* Be–P pair (neutral atoms, isolated), lowest electronic state found, classical scattering, repulsive part of the potential, vs. center-of-mass energy: scalar-relativistic MP2 (remark: not checked against measurements) transport cross section at 100 eV 1.62 Å², transport cross section at 300 eV 0.774 Å², transport cross section at 1000 eV 0.300 Å², transport cross section at 3000 eV 0.0970 Å²
* Rh–Os pair (neutral atoms, isolated), lowest electronic state found, classical scattering, repulsive part of the potential, vs. center-of-mass energy: scalar-relativistic MP2 (remark: not checked against measurements; less sure, as one determinant describes the pair poorly; far from CCSD(T), as second order isn't enough) transport cross section at 100 eV 4.82 Å²
* P–Lu pair (neutral atoms, isolated), lowest electronic state found, classical scattering, repulsive part of the potential, vs. center-of-mass energy: scalar-relativistic PBE0 (remark: not checked against measurements) transport cross section at 100 eV 3.95 Å², transport cross section at 300 eV 2.43 Å², transport cross section at 1000 eV 1.26 Å², transport cross section at 3000 eV 0.645 Å²
* Rb–Os pair (neutral atoms, isolated), lowest electronic state found, classical scattering, repulsive part of the potential, vs. center-of-mass energy: scalar-relativistic ωB97M-V (remark: not checked against measurements) transport cross section at 100 eV 5.00 Å², transport cross section at 300 eV 3.26 Å², transport cross section at 1000 eV 1.86 Å², transport cross section at 3000 eV 1.03 Å²
* O–Ir pair (neutral atoms, isolated), lowest electronic state found, classical scattering, repulsive part of the potential, vs. center-of-mass energy: scalar-relativistic LDA (remark: not checked against measurements) transport cross section at 100 eV 2.72 Å², transport cross section at 300 eV 1.74 Å², transport cross section at 1000 eV 0.939 Å², transport cross section at 3000 eV 0.459 Å²
* an isolated pair of neutral F and Hf atoms, lowest electronic state found, classical scattering by the repulsive part of the potential, by centre-of-mass energy: scalar-relativistic ωB97M-V (remark: not checked against measurements) transport cross section at 100 eV 2.90 Å², transport cross section at 300 eV 1.80 Å², transport cross section at 1000 eV 0.958 Å², transport cross section at 3000 eV 0.472 Å²
* an isolated pair of neutral Rh and La atoms, lowest electronic state found, classical scattering by the repulsive part of the potential, by centre-of-mass energy: scalar-relativistic LDA (remark: not checked against measurements) transport cross section at 100 eV 4.86 Å², transport cross section at 300 eV 3.36 Å², transport cross section at 1000 eV 1.98 Å², transport cross section at 3000 eV 1.08 Å²
* Br–Ag pair (neutral atoms, isolated), lowest electronic state found, classical scattering, repulsive part of the potential, vs. center-of-mass energy: scalar-relativistic CCSD(T) (remark: not checked against measurements) transport cross section at 100 eV 4.57 Å², transport cross section at 300 eV 2.98 Å², transport cross section at 1000 eV 1.68 Å², transport cross section at 3000 eV 0.875 Å²
* Al–Sc pair (neutral atoms, isolated), lowest electronic state found, classical scattering, repulsive part of the potential, vs. center-of-mass energy: scalar-relativistic ωB97M-V (remark: not checked against measurements) transport cross section at 100 eV 3.26 Å², transport cross section at 300 eV 1.75 Å², transport cross section at 1000 eV 0.760 Å², transport cross section at 3000 eV 0.333 Å²
* Ge–Pb pair (neutral atoms, isolated), lowest electronic state found, classical scattering, repulsive part of the potential, vs. center-of-mass energy: scalar-relativistic r2SCAN (remark: not checked against measurements) transport cross section at 100 eV 4.87 Å², transport cross section at 300 eV 3.20 Å², transport cross section at 1000 eV 1.84 Å², transport cross section at 3000 eV 1.01 Å²
* an isolated pair of neutral Ne and V atoms, lowest electronic state found, classical scattering by the repulsive part of the potential, by centre-of-mass energy: scalar-relativistic Hartree-Fock (remark: not checked against measurements) transport cross section at 100 eV 2.63 Å², transport cross section at 300 eV 1.38 Å², transport cross section at 1000 eV 0.657 Å², transport cross section at 3000 eV 0.284 Å²
* O–Re pair (neutral atoms, isolated), lowest electronic state found, classical scattering, repulsive part of the potential, vs. center-of-mass energy: scalar-relativistic PBE0 (remark: not checked against measurements) transport cross section at 100 eV 2.71 Å², transport cross section at 300 eV 1.73 Å², transport cross section at 1000 eV 0.923 Å², transport cross section at 3000 eV 0.450 Å²
* K–Pt pair (neutral atoms, isolated), lowest electronic state found, classical scattering, repulsive part of the potential, vs. center-of-mass energy: scalar-relativistic PBE0 (remark: not checked against measurements) transport cross section at 100 eV 4.22 Å², transport cross section at 300 eV 2.69 Å², transport cross section at 1000 eV 1.50 Å², transport cross section at 3000 eV 0.782 Å²
* Tc–Ir pair (neutral atoms, isolated), lowest electronic state found, classical scattering, repulsive part of the potential, vs. center-of-mass energy: scalar-relativistic ωB97M-V (remark: not checked against measurements) transport cross section at 100 eV 4.81 Å², transport cross section at 300 eV 3.30 Å², transport cross section at 1000 eV 1.98 Å², transport cross section at 3000 eV 1.12 Å²
* Mn–Rh pair (neutral atoms, isolated), lowest electronic state found, classical scattering, repulsive part of the potential, vs. center-of-mass energy: scalar-relativistic ωB97M-V (remark: not checked against measurements) transport cross section at 100 eV 3.69 Å², transport cross section at 300 eV 2.38 Å², transport cross section at 1000 eV 1.36 Å², transport cross section at 3000 eV 0.727 Å²
* an isolated pair of neutral Al and Tl atoms, lowest electronic state found, classical scattering by the repulsive part of the potential, by centre-of-mass energy: scalar-relativistic MP2 (remark: not checked against measurements) transport cross section at 100 eV 4.15 Å², transport cross section at 300 eV 2.56 Å²
* Mg–Pt pair (neutral atoms, isolated), lowest electronic state found, classical scattering, repulsive part of the potential, vs. center-of-mass energy: scalar-relativistic LDA (remark: not checked against measurements) transport cross section at 100 eV 3.77 Å², transport cross section at 300 eV 2.32 Å², transport cross section at 1000 eV 1.21 Å², transport cross section at 3000 eV 0.606 Å²
* S–Pt pair (neutral atoms, isolated), lowest electronic state found, classical scattering, repulsive part of the potential, vs. center-of-mass energy: scalar-relativistic MP2 (remark: not checked against measurements) transport cross section at 100 eV 3.95 Å², transport cross section at 300 eV 2.56 Å², transport cross section at 1000 eV 1.39 Å²
* Br–Cs pair (neutral atoms, isolated), lowest electronic state found, classical scattering, repulsive part of the potential, vs. center-of-mass energy: scalar-relativistic MP2 (remark: not checked against measurements) transport cross section at 100 eV 5.72 Å², transport cross section at 300 eV 3.44 Å²
* Be–Pt pair (neutral atoms, isolated), lowest electronic state found, classical scattering, repulsive part of the potential, vs. center-of-mass energy: scalar-relativistic PBE0 (remark: not checked against measurements) transport cross section at 100 eV 2.41 Å², transport cross section at 300 eV 1.37 Å², transport cross section at 1000 eV 0.645 Å², transport cross section at 3000 eV 0.286 Å²
* Ga–Bi pair (neutral atoms, isolated), lowest electronic state found, classical scattering, repulsive part of the potential, vs. center-of-mass energy: scalar-relativistic Hartree-Fock (remark: not checked against measurements) transport cross section at 100 eV 4.92 Å², transport cross section at 300 eV 3.19 Å², transport cross section at 1000 eV 1.83 Å², transport cross section at 3000 eV 1.00 Å²
* an isolated pair of neutral F and Ar atoms, lowest electronic state found, classical scattering by the repulsive part of the potential, by centre-of-mass energy: scalar-relativistic Hartree-Fock (remark: not checked against measurements) transport cross section at 100 eV 2.18 Å², transport cross section at 300 eV 1.27 Å², transport cross section at 1000 eV 0.577 Å², transport cross section at 3000 eV 0.229 Å²
* He–Te pair (neutral atoms, isolated), lowest electronic state found, classical scattering, repulsive part of the potential, vs. center-of-mass energy: scalar-relativistic PBE0 (remark: not checked against measurements) transport cross section at 100 eV 1.82 Å², transport cross section at 300 eV 0.917 Å², transport cross section at 1000 eV 0.369 Å², transport cross section at 3000 eV 0.137 Å²
* As–Cd pair (neutral atoms, isolated), lowest electronic state found, classical scattering, repulsive part of the potential, vs. center-of-mass energy: scalar-relativistic Hartree-Fock (remark: not checked against measurements) transport cross section at 100 eV 4.59 Å², transport cross section at 300 eV 2.95 Å², transport cross section at 1000 eV 1.63 Å², transport cross section at 3000 eV 0.853 Å²
* Br–Te pair (neutral atoms, isolated), lowest electronic state found, classical scattering, repulsive part of the potential, vs. center-of-mass energy: scalar-relativistic CCSD(T) (remark: not checked against measurements) transport cross section at 100 eV 5.24 Å², transport cross section at 300 eV 3.24 Å²
* an isolated pair of neutral Mn and Sn atoms, lowest electronic state found, classical scattering by the repulsive part of the potential, by centre-of-mass energy: scalar-relativistic ωB97M-V (remark: not checked against measurements) transport cross section at 100 eV 4.54 Å², transport cross section at 300 eV 2.77 Å², transport cross section at 1000 eV 1.45 Å², transport cross section at 3000 eV 0.769 Å²
* Rh–Cd pair (neutral atoms, isolated), lowest electronic state found, classical scattering, repulsive part of the potential, vs. center-of-mass energy: scalar-relativistic CCSD(T) (remark: not checked against measurements) transport cross section at 100 eV 5.18 Å², transport cross section at 300 eV 3.31 Å²
* an isolated pair of neutral H and O atoms, lowest electronic state found, classical scattering by the repulsive part of the potential, by centre-of-mass energy: scalar-relativistic ωB97M-V (remark: not checked against measurements) transport cross section at 100 eV 0.373 Å², transport cross section at 300 eV 0.151 Å², transport cross section at 1000 eV 0.0381 Å²
* Lu–Tl pair (neutral atoms, isolated), lowest electronic state found, classical scattering, repulsive part of the potential, vs. center-of-mass energy: scalar-relativistic MP2 (remark: not checked against measurements) transport cross section at 100 eV 5.77 Å², transport cross section at 300 eV 3.74 Å²
* Nb–Ba pair (neutral atoms, isolated), lowest electronic state found, classical scattering, repulsive part of the potential, vs. center-of-mass energy: scalar-relativistic r2SCAN (remark: not checked against measurements) transport cross section at 100 eV 5.61 Å², transport cross section at 300 eV 3.57 Å², transport cross section at 1000 eV 1.95 Å², transport cross section at 3000 eV 1.05 Å²
* Mo–Cs pair (neutral atoms, isolated), lowest electronic state found, classical scattering, repulsive part of the potential, vs. center-of-mass energy: scalar-relativistic CCSD(T) (remark: not checked against measurements; less sure, as one determinant describes the pair poorly) transport cross section at 100 eV 5.71 Å², transport cross section at 300 eV 3.62 Å², transport cross section at 1000 eV 1.97 Å², transport cross section at 3000 eV 1.06 Å²
* Nb–W pair (neutral atoms, isolated), lowest electronic state found, classical scattering, repulsive part of the potential, vs. center-of-mass energy: scalar-relativistic ωB97M-V (remark: not checked against measurements) transport cross section at 100 eV 4.64 Å², transport cross section at 300 eV 3.18 Å², transport cross section at 1000 eV 1.89 Å², transport cross section at 3000 eV 1.06 Å²